Computed values

As₂Se₅ [Fdd2] by r2SCAN -> magnetic moment 0.00 μB per atom